DFT results

According to r2SCAN+rVV10 + harmonic transition-state theory on rescaled r2SCAN geometries and vibrations, Cl hopping between interstitial positions in tetragonal N1 Ti2 (No. 136) (kick-out configuration with Cl in place of N at the energy minimum, transport along the fastest axis [001]) (remark: not checked against measurements; the lowest interstitial has a host atom off its site, which may take a high barrier to reach; in the undisturbed crystal it would dissolve less, bind to vacancies more strongly and perhaps move faster; one saddle of the network is mostly a move of host atoms, with an assumed prefactor; reaching this path from the most stable site may cost more) has a log10 diffusivity (m²/s, T = 100 °C) of -10.6, a log10 diffusivity (m²/s, T = 400 °C) of -9.2, a log10 diffusivity (m²/s, T = 800 °C) of -8.5, an apparent activation energy of the diffusion coefficient at 400 °C of 0.24 eV and a log10 D<sub>0</sub> (D<sub>0</sub> in m²/s, T = 400 °C) of -7.4.
According to RPBE + harmonic transition-state theory on rescaled r2SCAN geometries and vibrations, Ar hopping between interstitial positions in orthorhombic Si2 Ti1 (No. 70) (along [001], the direction of fastest diffusion (a ≤ b ≤ c), at the energy minimum Ar displaces one Si atom and sits on its lattice site) (remark: not checked against measurements; the small cell strains the interstitial, raising its energy; the small cell strains the saddle, raising its energy; one saddle of the network is mostly a move of host atoms, with an assumed prefactor; an unconverged hop may be higher; a lower path may have been missed; most of the impurity would be trapped at vacancies, so a measured diffusivity would be lower) has a log10 diffusivity (m²/s, T = 100 °C) of -19.0, a log10 diffusivity (m²/s, T = 400 °C) of -13.9, a log10 diffusivity (m²/s, T = 800 °C) of -11.5, an apparent activation energy of the diffusion coefficient at 400 °C of 0.85 eV and a log10 D<sub>0</sub> (D<sub>0</sub> in m²/s, T = 400 °C) of -7.5.